Relaxed structures from a DFT study of these cases:
- the O-S pair (O off-centre on a vacant Ir site and S off-centre on a vacant Ir site) in Ir (Fm-3m); 108-site supercell
- O off-centre on a vacant Ir site in Ir (Fm-3m); 108-site supercell
- S off-centre on a vacant Ir site in Ir (Fm-3m); 108-site supercell

They can include metastable forms, forms that only their symmetry keeps from distorting, and reference structures, such as a clean host or a free molecule. Many lattices were held, and may come from another functional. Learned potentials proposed many of the starting structures, and made any amorphous part.

A supercell with S in place of Ir (107 Ir and 1 S atoms), relaxed in r2SCAN:
108
Lattice="0 -11.5579 0 -11.5579 0 0 0 0 -11.5579" pbc="T T T"
Ir -5.779 -9.632 -11.556
Ir 0 -3.853 -11.556
Ir -5.779 -11.556 -9.632
Ir -7.722 -9.632 -9.632
Ir -3.835 -9.632 -9.632
S 0 -9.632 -9.632
Ir -9.62 -7.694 -9.632
Ir -5.779 -7.707 -9.632
Ir -1.938 -7.694 -9.632
Ir -7.697 -5.771 -9.632
Ir -3.861 -5.771 -9.632
Ir 0 -5.796 -9.632
Ir -9.633 -3.853 -9.632
Ir -5.779 -3.853 -9.632
Ir -1.925 -3.853 -9.632
Ir -7.697 -1.934 -9.632
Ir -3.861 -1.934 -9.632
Ir 0 -1.909 -9.632
Ir -9.62 -0.011 -9.632
Ir -1.938 -0.011 -9.632
Ir -9.62 -9.632 -7.694
Ir -5.779 -9.632 -7.707
Ir -1.938 -9.632 -7.694
Ir -7.704 -7.704 -7.704
Ir -3.854 -7.704 -7.704
Ir 0 -7.694 -7.694
Ir -9.63 -5.777 -7.704
Ir -5.779 -5.779 -7.703
Ir -1.927 -5.777 -7.704
Ir -7.705 -3.853 -7.703
Ir -3.853 -3.853 -7.703
Ir 0 -3.853 -7.707
Ir -9.63 -1.928 -7.704
Ir -5.779 -1.927 -7.703
Ir -1.927 -1.928 -7.704
Ir -7.704 -0.001 -7.704
Ir -3.854 -0.001 -7.704
Ir 0 -0.011 -7.694
Ir -7.697 -9.632 -5.771
Ir -3.861 -9.632 -5.771
Ir 0 -9.632 -5.796
Ir -9.63 -7.704 -5.777
Ir -5.779 -7.703 -5.779
Ir -1.927 -7.704 -5.777
Ir -7.704 -5.778 -5.778
Ir -3.854 -5.778 -5.778
Ir 0 -5.771 -5.771
Ir -9.629 -3.853 -5.779
Ir -5.779 -3.853 -5.778
Ir -1.929 -3.853 -5.779
Ir -7.704 -1.927 -5.778
Ir -3.854 -1.927 -5.778
Ir 0 -1.934 -5.771
Ir -9.63 -0.001 -5.777
Ir -5.779 -0.003 -5.779
Ir -1.927 -0.001 -5.777
Ir 0 -11.556 -3.853
Ir -9.633 -9.632 -3.853
Ir -5.779 -9.632 -3.853
Ir -1.925 -9.632 -3.853
Ir -7.705 -7.703 -3.853
Ir -3.853 -7.703 -3.853
Ir 0 -7.707 -3.853
Ir -9.629 -5.779 -3.853
Ir -5.779 -5.778 -3.853
Ir -1.929 -5.779 -3.853
Ir -7.704 -3.853 -3.853
Ir -3.853 -3.853 -3.853
Ir 0 -3.853 -3.853
Ir -9.629 -1.927 -3.853
Ir -5.779 -1.927 -3.853
Ir -1.929 -1.927 -3.853
Ir -7.705 -0.003 -3.853
Ir -3.853 -0.003 -3.853
Ir -7.697 -9.632 -1.934
Ir -3.861 -9.632 -1.934
Ir 0 -9.632 -1.909
Ir -9.63 -7.704 -1.928
Ir -5.779 -7.703 -1.927
Ir -1.927 -7.704 -1.928
Ir -7.704 -5.778 -1.927
Ir -3.854 -5.778 -1.927
Ir 0 -5.771 -1.934
Ir -9.629 -3.853 -1.927
Ir -5.779 -3.853 -1.927
Ir -1.929 -3.853 -1.927
Ir -7.704 -1.927 -1.927
Ir -3.854 -1.927 -1.927
Ir 0 -1.934 -1.934
Ir -9.63 -0.001 -1.928
Ir -5.779 -0.003 -1.927
Ir -1.927 -0.001 -1.928
Ir -9.62 -9.632 -0.011
Ir -1.938 -9.632 -0.011
Ir -7.704 -7.704 -0.001
Ir -3.854 -7.704 -0.001
Ir 0 -7.694 -0.011
Ir -9.63 -5.777 -0.001
Ir -5.779 -5.779 -0.003
Ir -1.927 -5.777 -0.001
Ir -7.705 -3.853 -0.003
Ir -3.853 -3.853 -0.003
Ir -9.63 -1.928 -0.001
Ir -5.779 -1.927 -0.003
Ir -1.927 -1.928 -0.001
Ir -7.704 -0.001 -0.001
Ir -3.854 -0.001 -0.001
Ir 0 -0.011 -0.011

A supercell with S in place of Ir (107 Ir and 1 S atoms), relaxed in r2SCAN:
108
Lattice="0 -11.5579 0 -11.5579 0 0 0 0 -11.5579" pbc="T T T"
S -0.321 -9.953 -9.953
Ir -7.727 -9.625 -9.625
Ir -3.854 -9.621 -9.621
Ir -9.625 -7.698 -9.621
Ir -5.779 -7.705 -9.631
Ir -1.935 -7.681 -9.613
Ir -11.552 -5.801 -9.625
Ir -7.699 -5.772 -9.633
Ir -3.862 -5.771 -9.633
Ir -9.631 -3.853 -9.631
Ir -5.791 -3.865 -9.634
Ir -1.925 -3.854 -9.631
Ir -11.547 -1.927 -9.621
Ir -7.697 -1.935 -9.633
Ir -3.871 -1.945 -9.633
Ir -9.608 -0.009 -9.613
Ir -5.781 0.001 -9.631
Ir -1.947 -0.021 -9.606
Ir -9.625 -9.621 -7.698
Ir -5.779 -9.631 -7.705
Ir -1.935 -9.613 -7.681
Ir -11.548 -7.698 -7.698
Ir -7.705 -7.703 -7.703
Ir -3.857 -7.7 -7.7
Ir -9.629 -5.779 -7.703
Ir -5.78 -5.776 -7.7
Ir -1.926 -5.78 -7.705
Ir -7.702 -3.854 -7.7
Ir -3.855 -3.854 -7.704
Ir 0.001 -3.853 -7.705
Ir -9.626 -1.931 -7.7
Ir -5.78 -1.929 -7.704
Ir -1.931 -1.93 -7.705
Ir -11.54 -0.009 -7.681
Ir -7.706 0 -7.705
Ir -3.857 -0.004 -7.705
Ir -11.552 -9.625 -5.801
Ir -7.699 -9.633 -5.772
Ir -3.862 -9.633 -5.771
Ir -9.629 -7.703 -5.779
Ir -5.78 -7.7 -5.776
Ir -1.926 -7.705 -5.78
Ir -7.705 -5.779 -5.779
Ir -3.852 -5.777 -5.777
Ir -0.001 -5.772 -5.772
Ir -9.627 -3.854 -5.776
Ir -5.778 -3.852 -5.777
Ir -1.931 -3.852 -5.78
Ir -7.704 -1.926 -5.777
Ir -3.854 -1.928 -5.778
Ir -0.002 -1.935 -5.771
Ir -9.631 0 -5.78
Ir -5.778 -0.004 -5.78
Ir -1.927 -0.001 -5.781
Ir -9.631 -9.631 -3.853
Ir -5.791 -9.634 -3.865
Ir -1.925 -9.631 -3.854
Ir -7.702 -7.7 -3.854
Ir -3.855 -7.704 -3.854
Ir 0.001 -7.705 -3.853
Ir -9.627 -5.776 -3.854
Ir -5.778 -5.777 -3.852
Ir -1.931 -5.78 -3.852
Ir -7.703 -3.852 -3.852
Ir -3.854 -3.853 -3.853
Ir -0.003 -3.865 -3.865
Ir -9.63 -1.929 -3.854
Ir -5.779 -1.928 -3.853
Ir -1.927 -1.925 -3.851
Ir -7.707 -0.004 -3.852
Ir -3.852 -0.001 -3.851
Ir 0.001 0.001 -3.854
Ir -11.547 -9.621 -1.927
Ir -7.697 -9.633 -1.935
Ir -3.871 -9.633 -1.945
Ir -9.626 -7.7 -1.931
Ir -5.78 -7.704 -1.929
Ir -1.931 -7.705 -1.93
Ir -7.704 -5.777 -1.926
Ir -3.854 -5.778 -1.928
Ir -0.002 -5.771 -1.935
Ir -9.63 -3.854 -1.929
Ir -5.779 -3.853 -1.928
Ir -1.927 -3.851 -1.925
Ir -7.705 -1.928 -1.928
Ir -3.857 -1.93 -1.93
Ir -0.001 -1.945 -1.945
Ir -9.632 -0.004 -1.93
Ir -5.778 -0.001 -1.925
Ir -1.931 -0.004 -1.938
Ir -9.608 -9.613 -0.009
Ir -5.781 -9.631 0.001
Ir -1.947 -9.606 -0.021
Ir -11.54 -7.681 -0.009
Ir -7.706 -7.705 0
Ir -3.857 -7.705 -0.004
Ir -9.631 -5.78 0
Ir -5.778 -5.78 -0.004
Ir -1.927 -5.781 -0.001
Ir -7.707 -3.852 -0.004
Ir -3.852 -3.851 -0.001
Ir 0.001 -3.854 0.001
Ir -9.632 -1.93 -0.004
Ir -5.778 -1.925 -0.001
Ir -1.931 -1.938 -0.004
Ir -11.532 -0.021 -0.021
Ir -7.707 -0.001 -0.001
Ir -3.865 -0.004 -0.004

A supercell with interstitial S (108 Ir and 1 S atoms), relaxed in r2SCAN:
109
Lattice="0 -11.5579 0 -11.5579 0 0 0 0 -11.5579" pbc="T T T"
Ir -7.474 -9.4 -9.863
Ir -9.863 -0.232 -9.863
Ir -3.848 -9.629 -9.634
Ir -0.017 -9.63 -9.633
Ir -9.633 -7.689 -9.633
Ir -1.931 -7.699 -9.635
Ir -5.699 -7.625 -9.628
Ir -7.703 -5.775 -9.634
Ir -3.836 -5.762 -9.637
Ir -0.006 -5.774 -9.635
Ir -9.634 -3.857 -9.634
Ir -5.773 -3.857 -9.635
Ir -1.943 -3.869 -9.637
Ir -0.08 -2.007 -9.628
Ir -7.704 -1.943 -9.633
Ir -3.848 -1.932 -9.635
Ir -5.762 -0.001 -9.633
Ir -1.931 -0.002 -9.634
S -8.668 -10.595 -8.668
Ir -5.762 -9.63 -7.704
Ir -1.931 -9.629 -7.703
Ir -7.704 -7.689 -7.704
Ir -3.848 -7.699 -7.702
Ir -0.08 -7.625 -7.708
Ir -9.634 -5.775 -7.703
Ir -5.773 -5.774 -7.702
Ir -1.943 -5.762 -7.7
Ir -7.703 -3.857 -7.703
Ir -3.836 -3.869 -7.7
Ir -0.006 -3.857 -7.702
Ir -5.699 -2.007 -7.708
Ir -9.633 -1.943 -7.704
Ir -1.931 -1.932 -7.702
Ir -3.848 -0.002 -7.703
Ir -0.017 -0.001 -7.704
Ir -9.863 -9.4 -7.474
Ir -7.474 -0.232 -7.474
Ir -7.704 -9.63 -5.762
Ir -3.848 -9.628 -5.773
Ir -5.78 -7.706 -5.78
Ir -1.94 -7.697 -5.771
Ir -7.702 -5.774 -5.773
Ir -3.853 -5.779 -5.776
Ir -0.008 -5.766 -5.771
Ir -9.635 -3.857 -5.773
Ir -5.771 -3.866 -5.771
Ir -1.926 -3.852 -5.776
Ir -3.839 -1.934 -5.771
Ir 0.001 -1.925 -5.78
Ir -9.633 -0.001 -5.762
Ir -1.931 -0.004 -5.773
Ir -5.699 -11.555 -5.699
Ir -0.08 -9.635 -5.699
Ir -9.628 -7.625 -5.699
Ir -7.708 -2.007 -5.699
Ir -3.853 -7.703 -3.853
Ir -5.776 -5.779 -3.853
Ir -0.003 -3.852 -3.853
Ir -1.926 -1.929 -3.853
Ir -9.634 -9.629 -3.848
Ir -5.773 -9.628 -3.848
Ir -1.943 -9.627 -3.836
Ir -7.702 -7.699 -3.848
Ir -0.008 -7.697 -3.839
Ir -9.637 -5.762 -3.836
Ir -1.931 -5.774 -3.848
Ir -7.7 -3.869 -3.836
Ir -3.848 -3.857 -3.848
Ir -9.635 -1.932 -3.848
Ir -5.771 -1.934 -3.839
Ir -7.703 -0.002 -3.848
Ir -3.836 -0.005 -3.836
Ir -0.006 -0.004 -3.848
Ir -7.703 -9.629 -1.931
Ir -3.836 -9.627 -1.943
Ir -0.006 -9.628 -1.931
Ir -9.635 -7.699 -1.931
Ir -5.771 -7.697 -1.94
Ir -1.926 -7.703 -1.926
Ir -7.7 -5.762 -1.943
Ir -3.848 -5.774 -1.931
Ir -0.003 -5.779 -1.926
Ir -9.637 -3.869 -1.943
Ir -5.776 -3.852 -1.926
Ir -1.931 -3.857 -1.931
Ir -7.702 -1.932 -1.931
Ir -3.853 -1.929 -1.926
Ir -0.008 -1.934 -1.94
Ir -9.634 -0.002 -1.931
Ir -5.773 -0.004 -1.931
Ir -1.943 -0.005 -1.943
Ir -0.08 -11.555 -0.08
Ir -5.699 -9.635 -0.08
Ir -7.708 -7.625 -0.08
Ir -9.628 -2.007 -0.08
Ir -9.633 -9.63 -0.017
Ir -1.931 -9.628 -0.006
Ir -3.839 -7.697 -0.008
Ir 0.001 -7.706 0.001
Ir -9.635 -5.774 -0.006
Ir -5.771 -5.766 -0.008
Ir -1.926 -5.779 -0.003
Ir -7.702 -3.857 -0.006
Ir -3.853 -3.852 -0.003
Ir -0.008 -3.866 -0.008
Ir -5.78 -1.925 0.001
Ir -1.94 -1.934 -0.008
Ir -7.704 -0.001 -0.017
Ir -3.848 -0.004 -0.006

A supercell with O in place of Ir and S in place of Ir (106 Ir, 1 O and 1 S atoms), relaxed in r2SCAN:
108
Lattice="0 -11.5579 0 -11.5579 0 0 0 0 -11.5579" pbc="T T T"
Ir -11.541 -7.689 -11.553
Ir -3.848 -7.703 -11.554
O -0.554 -10.306 -10.257
Ir -7.696 -9.597 -9.667
Ir -0.022 -1.964 -9.655
Ir -7.686 -1.946 -9.669
Ir -5.797 -11.554 -9.647
Ir -3.845 -9.619 -9.62
Ir -9.655 -7.741 -9.65
Ir -5.772 -7.692 -9.626
Ir -1.922 -7.69 -9.611
Ir -11.553 -5.8 -9.631
Ir -7.711 -5.785 -9.636
Ir -3.862 -5.772 -9.627
Ir -5.785 -3.878 -9.632
Ir -1.936 -3.866 -9.627
Ir -9.626 -3.84 -9.649
Ir -3.855 -1.926 -9.633
Ir -1.943 -0.027 -9.553
S -9.732 -11.454 -9.022
Ir -7.709 -11.553 -7.72
Ir -9.647 -9.582 -7.687
Ir -5.784 -9.632 -7.702
Ir -1.929 -9.616 -7.682
Ir -7.713 -7.705 -7.704
Ir -3.856 -7.702 -7.7
Ir -0.004 -7.723 -7.727
Ir -9.631 -5.782 -7.71
Ir -5.787 -5.774 -7.698
Ir -1.927 -5.781 -7.704
Ir 0 -3.857 -7.7
Ir -7.709 -3.848 -7.705
Ir -3.86 -3.85 -7.701
Ir -9.638 -1.93 -7.717
Ir -5.788 -1.924 -7.707
Ir -1.93 -1.932 -7.698
Ir -3.86 -0.001 -7.704
Ir -0.036 -0.006 -7.64
Ir -7.702 -9.625 -5.77
Ir -3.859 -9.631 -5.778
Ir -0.014 -9.615 -5.776
Ir -9.634 -7.686 -5.762
Ir -5.78 -7.7 -5.774
Ir -1.933 -7.7 -5.776
Ir -7.71 -5.78 -5.782
Ir -3.85 -5.778 -5.776
Ir -0.004 -5.789 -5.792
Ir -9.631 -3.86 -5.775
Ir -5.781 -3.852 -5.781
Ir -1.935 -3.854 -5.778
Ir -7.703 -1.926 -5.772
Ir -3.857 -1.927 -5.773
Ir -0.01 -1.94 -5.757
Ir -9.631 -0.001 -5.753
Ir -5.773 -0.003 -5.778
Ir -1.954 -0.001 -5.755
Ir 0 -11.555 -3.851
Ir -9.629 -9.63 -3.853
Ir -5.787 -9.632 -3.864
Ir -1.925 -9.63 -3.851
Ir -7.697 -7.7 -3.856
Ir -3.859 -7.705 -3.853
Ir 0 -7.702 -3.854
Ir -5.778 -5.776 -3.855
Ir -7.702 -3.852 -3.857
Ir -3.853 -3.853 -3.855
Ir -0.004 -3.878 -3.871
Ir -9.632 -1.932 -3.855
Ir -5.779 -1.928 -3.855
Ir -3.86 -11.553 -3.825
Ir -9.628 -5.77 -3.839
Ir -1.932 -5.781 -3.846
Ir -1.925 -1.931 -3.847
Ir -7.704 -0.004 -3.85
Ir -5.767 -11.553 -1.926
Ir -11.547 -9.618 -1.915
Ir -7.696 -9.634 -1.93
Ir -3.845 -9.627 -1.916
Ir -9.626 -7.692 -1.938
Ir -5.777 -7.705 -1.932
Ir -1.924 -7.706 -1.927
Ir -7.696 -5.776 -1.929
Ir -3.851 -5.778 -1.928
Ir -0.006 -5.777 -1.926
Ir -9.631 -3.862 -1.938
Ir -5.777 -3.853 -1.926
Ir -1.923 -3.85 -1.928
Ir -7.698 -1.931 -1.931
Ir -3.856 -1.933 -1.931
Ir 0 -1.934 -1.932
Ir -9.622 -0.004 -1.914
Ir -1.933 -0.007 -1.936
Ir -11.462 -0.054 -0.059
Ir -9.593 -9.606 -0.043
Ir -5.777 -9.627 0
Ir -1.926 -9.557 -0.006
Ir -7.701 -7.698 -0.005
Ir -9.628 -5.78 0
Ir -5.767 -5.78 -0.011
Ir -1.929 -5.783 -0.001
Ir -7.701 -3.851 -0.01
Ir -3.852 -3.852 -0.001
Ir -0.003 -3.857 -0.003
Ir -9.623 -1.935 -0.013
Ir -5.773 -1.926 0.001
Ir -1.931 -1.934 -0.007
Ir -7.7 -0.006 -0.012
Ir -3.855 -0.005 0

A supercell with O in place of Ir and S in place of Ir (106 Ir, 1 O and 1 S atoms), relaxed in r2SCAN:
108
Lattice="0 -11.5579 0 -11.5579 0 0 0 0 -11.5579" pbc="T T T"
Ir -5.776 -9.625 -11.553
Ir -11.547 -7.68 -11.555
Ir -3.853 -7.7 -11.556
Ir -5.774 -1.929 -11.553
Ir -9.63 -9.606 -11.547
O -0.626 -10.324 -10.276
S -9.602 -10.886 -9.589
Ir -7.667 -9.604 -9.632
Ir -3.844 -9.622 -9.62
Ir -9.646 -7.685 -9.634
Ir -5.76 -7.678 -9.631
Ir -1.924 -7.688 -9.616
Ir -7.711 -5.779 -9.634
Ir -3.85 -5.758 -9.632
Ir 0 -5.796 -9.629
Ir -5.786 -3.877 -9.634
Ir -1.93 -3.862 -9.631
Ir -9.63 -3.832 -9.633
Ir -11.556 -1.946 -9.621
Ir -7.711 -1.943 -9.638
Ir -3.858 -1.927 -9.632
Ir -5.795 -0.014 -9.632
Ir -1.956 -0.048 -9.527
Ir -9.676 -9.598 -7.712
Ir -5.78 -9.626 -7.703
Ir -1.926 -9.612 -7.69
Ir -7.698 -7.688 -7.697
Ir -3.853 -7.702 -7.699
Ir -0.012 -7.718 -7.726
Ir -9.631 -5.78 -7.705
Ir -5.78 -5.775 -7.698
Ir -1.93 -5.78 -7.703
Ir -3.862 -3.854 -7.699
Ir -0.003 -3.858 -7.699
Ir -7.703 -3.85 -7.702
Ir -9.637 -1.943 -7.706
Ir -5.787 -1.931 -7.707
Ir -1.926 -1.939 -7.699
Ir -7.707 -0.029 -7.703
Ir -3.862 -0.002 -7.697
Ir -0.016 -0.034 -7.659
Ir -1.937 -11.554 -5.772
Ir -11.555 -9.625 -5.798
Ir -7.717 -9.631 -5.785
Ir -3.858 -9.631 -5.775
Ir -9.632 -7.691 -5.769
Ir -5.777 -7.703 -5.77
Ir -1.928 -7.704 -5.776
Ir -7.706 -5.782 -5.781
Ir -3.849 -5.779 -5.778
Ir -0.004 -5.789 -5.787
Ir -9.628 -3.859 -5.77
Ir -5.781 -3.851 -5.778
Ir -1.935 -3.853 -5.777
Ir -7.706 -1.921 -5.781
Ir -3.856 -1.929 -5.77
Ir -0.002 -1.935 -5.772
Ir -9.633 -0.013 -5.799
Ir -5.776 -0.001 -5.779
Ir 0 -11.555 -3.855
Ir -9.628 -9.633 -3.856
Ir -5.792 -9.634 -3.868
Ir -1.917 -9.63 -3.852
Ir -11.554 -7.704 -3.855
Ir -7.701 -7.705 -3.855
Ir -3.856 -7.702 -3.853
Ir -9.627 -5.757 -3.855
Ir -5.78 -5.778 -3.853
Ir -7.696 -3.852 -3.855
Ir -3.854 -3.854 -3.853
Ir -0.009 -3.877 -3.873
Ir -9.631 -1.928 -3.856
Ir -5.778 -1.926 -3.854
Ir -3.855 -11.552 -3.846
Ir -1.931 -5.782 -3.848
Ir -1.928 -1.932 -3.849
Ir -7.708 -0.004 -3.847
Ir -5.769 -11.549 -1.928
Ir -11.542 -9.617 -1.917
Ir -7.704 -9.632 -1.93
Ir -3.85 -9.63 -1.921
Ir -9.626 -7.694 -1.937
Ir -5.776 -7.707 -1.936
Ir -1.924 -7.702 -1.934
Ir -7.701 -5.779 -1.925
Ir -3.852 -5.777 -1.927
Ir 0 -5.777 -1.929
Ir -9.629 -3.859 -1.942
Ir -5.778 -3.852 -1.927
Ir -1.924 -3.847 -1.928
Ir -7.698 -1.93 -1.929
Ir -3.854 -1.929 -1.931
Ir -0.002 -1.938 -1.94
Ir -9.628 -0.015 -1.921
Ir -1.934 -0.004 -1.939
Ir -11.481 -0.076 -0.06
Ir -1.946 -9.539 -0.024
Ir -7.696 -7.689 -0.009
Ir -9.628 -5.778 -0.004
Ir -5.772 -5.779 -0.009
Ir -1.928 -5.778 -0.003
Ir -0.001 -3.855 -0.003
Ir -7.704 -3.847 -0.008
Ir -3.853 -3.847 -0.003
Ir -9.631 -1.943 -0.002
Ir -1.926 -1.931 -0.004
Ir -7.692 -0.03 -0.017
Ir -3.855 -0.004 -0.004

A supercell with O in place of Ir and S in place of Ir (106 Ir, 1 O and 1 S atoms), relaxed in r2SCAN:
108
Lattice="0 -11.5579 0 -11.5579 0 0 0 0 -11.5579" pbc="T T T"
Ir -3.854 -3.846 -11.552
Ir -5.772 -1.928 -11.552
O -0.639 -10.271 -10.262
Ir -7.703 -9.629 -9.659
Ir -9.652 -7.726 -9.651
Ir -11.555 -5.777 -9.659
Ir -5.781 -11.556 -9.632
Ir -3.87 -9.619 -9.646
Ir -5.784 -7.7 -9.633
Ir -1.932 -7.678 -9.629
Ir -7.714 -5.788 -9.634
Ir -3.859 -5.773 -9.633
Ir -9.626 -3.857 -9.633
Ir -5.797 -3.87 -9.636
Ir -1.924 -3.855 -9.632
Ir -11.545 -1.944 -9.646
Ir -7.699 -1.932 -9.633
Ir -3.856 -1.929 -9.63
Ir -9.605 -0.005 -9.629
Ir -1.966 -0.04 -9.549
Ir -7.704 -11.555 -7.709
Ir -3.862 -11.552 -7.702
Ir -9.6 -9.635 -7.739
Ir -5.783 -9.63 -7.699
Ir -1.986 -9.615 -7.688
Ir -7.71 -7.713 -7.711
Ir -3.859 -7.704 -7.705
Ir -0.003 -7.673 -7.739
Ir -9.639 -5.784 -7.711
Ir -5.783 -5.78 -7.705
Ir -1.924 -5.778 -7.709
Ir -11.556 -3.857 -7.699
Ir -7.706 -3.857 -7.705
Ir -3.855 -3.854 -7.707
Ir -9.631 -1.933 -7.705
Ir -5.781 -1.929 -7.707
Ir -1.921 -1.936 -7.702
Ir -11.541 -0.06 -7.688
S -0.001 -9.633 -6.509
Ir -7.729 -9.635 -5.77
Ir -3.844 -9.632 -5.752
Ir -9.614 -7.687 -5.756
Ir -5.783 -7.703 -5.774
Ir -1.949 -7.683 -5.751
Ir -7.702 -5.775 -5.789
Ir -3.857 -5.769 -5.782
Ir -0.003 -5.802 -5.77
Ir -9.63 -3.856 -5.774
Ir -5.78 -3.854 -5.784
Ir -1.93 -3.849 -5.777
Ir -7.695 -1.931 -5.782
Ir -3.863 -1.936 -5.778
Ir -0.001 -1.918 -5.752
Ir -9.609 -0.023 -5.751
Ir -5.776 -0.004 -5.777
Ir -1.948 -0.022 -5.747
Ir -5.797 -9.635 -3.866
Ir -7.702 -7.702 -3.854
Ir -3.86 -7.704 -3.851
Ir -9.628 -5.776 -3.854
Ir -5.78 -5.773 -3.852
Ir -7.699 -3.853 -3.852
Ir -3.856 -3.852 -3.85
Ir -0.003 -3.87 -3.866
Ir -9.63 -1.934 -3.851
Ir -5.778 -1.93 -3.85
Ir -11.556 -11.552 -3.845
Ir -3.852 -11.554 -3.841
Ir -9.633 -9.632 -3.849
Ir -1.921 -9.63 -3.845
Ir -0.001 -7.706 -3.849
Ir -1.933 -5.778 -3.845
Ir -1.922 -1.926 -3.841
Ir -7.704 -0.006 -3.845
Ir -11.545 -9.619 -1.944
Ir -7.698 -9.633 -1.924
Ir -3.858 -9.63 -1.918
Ir -9.627 -7.7 -1.932
Ir -5.781 -7.698 -1.933
Ir -1.926 -7.698 -1.935
Ir -7.703 -5.777 -1.926
Ir -3.855 -5.773 -1.929
Ir -0.001 -5.771 -1.924
Ir -9.624 -3.855 -1.933
Ir -5.778 -3.852 -1.924
Ir -1.928 -3.845 -1.926
Ir -11.557 -1.932 -1.918
Ir -7.699 -1.928 -1.929
Ir -3.853 -1.927 -1.927
Ir -9.625 0 -1.935
Ir -5.772 -0.002 -1.926
Ir -1.929 -0.002 -1.931
Ir -9.613 -9.616 -0.001
Ir -5.78 -9.63 -0.019
Ir -1.952 -9.537 -0.032
Ir -11.542 -7.686 -0.001
Ir -7.707 -7.701 -0.003
Ir -3.859 -7.697 -0.002
Ir -9.627 -5.78 -0.003
Ir -5.776 -5.777 -0.005
Ir -1.932 -5.778 -0.003
Ir -11.556 -3.854 -0.019
Ir -7.704 -3.85 -0.005
Ir -9.623 -1.933 -0.002
Ir -1.93 -1.928 0
Ir -11.463 -0.026 -0.032
Ir -7.704 -0.006 -0.003
Ir -3.854 -0.004 0

A supercell with O in place of Ir and S in place of Ir (106 Ir, 1 O and 1 S atoms), relaxed in r2SCAN:
108
Lattice="0 -11.5579 0 -11.5579 0 0 0 0 -11.5579" pbc="T T T"
Ir -3.822 -11.556 -11.556
Ir -5.77 -9.608 -11.555
Ir -3.835 -3.863 -11.554
Ir -0.007 -3.863 -11.555
Ir -5.766 -1.946 -11.553
Ir -9.626 -9.627 -11.542
O -0.647 -10.29 -10.29
Ir -5.77 -11.555 -9.608
Ir -9.626 -11.542 -9.627
Ir -7.751 -9.6 -9.6
Ir -3.831 -9.613 -9.613
Ir -9.663 -7.733 -9.632
Ir -5.779 -7.7 -9.635
Ir -1.92 -7.691 -9.615
Ir -11.556 -5.799 -9.622
Ir -7.718 -5.791 -9.634
Ir -3.857 -5.775 -9.631
Ir -9.63 -3.858 -9.63
Ir -5.796 -3.87 -9.638
Ir -1.923 -3.854 -9.629
Ir -11.542 -1.92 -9.619
Ir -7.739 -1.945 -9.607
Ir -3.839 -1.936 -9.623
Ir -1.959 -0.037 -9.527
Ir -9.663 -9.632 -7.733
Ir -5.779 -9.635 -7.7
Ir -1.92 -9.615 -7.691
Ir -7.706 -7.696 -7.696
Ir -3.856 -7.7 -7.7
Ir -0.004 -7.731 -7.731
Ir -9.637 -5.786 -7.703
Ir -5.78 -5.776 -7.705
Ir -1.931 -5.78 -7.705
Ir -7.7 -3.865 -7.693
Ir -3.86 -3.858 -7.702
Ir 0.001 -3.859 -7.7
Ir -9.631 -1.932 -7.698
Ir -5.779 -1.929 -7.704
Ir -1.926 -1.938 -7.698
Ir -11.545 0 -7.684
Ir -7.724 -0.001 -7.72
Ir -3.845 0 -7.683
Ir -11.556 -9.622 -5.799
Ir -7.718 -9.634 -5.791
Ir -3.857 -9.631 -5.775
Ir -9.637 -7.703 -5.786
Ir -5.78 -7.705 -5.776
Ir -1.931 -7.705 -5.78
Ir -7.704 -5.782 -5.782
Ir -3.847 -5.778 -5.778
Ir -0.008 -5.791 -5.791
Ir -9.632 -3.861 -5.776
Ir -1.933 -3.85 -5.778
Ir -5.778 -3.849 -5.777
Ir -7.706 -1.923 -5.777
Ir -3.855 -1.928 -5.773
Ir 0 -1.937 -5.775
Ir -9.629 -0.001 -5.778
Ir -5.779 -0.004 -5.778
Ir -1.908 -0.002 -5.779
Ir -3.835 -11.554 -3.863
Ir -0.007 -11.555 -3.863
Ir -9.63 -9.63 -3.858
Ir -5.796 -9.638 -3.87
Ir -1.923 -9.629 -3.854
Ir -7.7 -7.693 -3.865
Ir -3.86 -7.702 -3.858
Ir 0.001 -7.7 -3.859
Ir -9.632 -5.776 -3.861
Ir -1.933 -5.778 -3.85
Ir -7.698 -3.863 -3.863
Ir -3.852 -3.854 -3.854
Ir -0.004 -3.871 -3.871
Ir -9.634 -1.935 -3.856
Ir -5.776 -1.921 -3.853
Ir -5.778 -5.777 -3.849
Ir -1.922 -1.928 -3.846
Ir -7.719 -0.005 -3.836
Ir -7.73 -1.955 -1.955
Ir -5.766 -11.553 -1.946
Ir -11.542 -9.619 -1.92
Ir -7.739 -9.607 -1.945
Ir -3.839 -9.623 -1.936
Ir -9.631 -7.698 -1.932
Ir -5.779 -7.704 -1.929
Ir -1.926 -7.698 -1.938
Ir -7.706 -5.777 -1.923
Ir -3.855 -5.773 -1.928
Ir 0 -5.775 -1.937
Ir -9.634 -3.856 -1.935
Ir -5.776 -3.853 -1.921
Ir -1.922 -3.846 -1.928
Ir -11.555 -1.927 -1.927
Ir -3.838 -1.932 -1.932
Ir -9.635 -0.002 -1.939
Ir -1.925 0.001 -1.929
Ir -1.959 -9.527 -0.037
Ir -11.545 -7.684 0
Ir -7.724 -7.72 -0.001
Ir -3.845 -7.683 0
Ir -9.629 -5.778 -0.001
Ir -5.779 -5.778 -0.004
Ir -1.908 -5.779 -0.002
Ir -7.719 -3.836 -0.005
Ir -9.635 -1.939 -0.002
Ir -1.925 -1.929 0.001
Ir -11.434 -0.04 -0.04
S -7.105 -0.003 -0.003
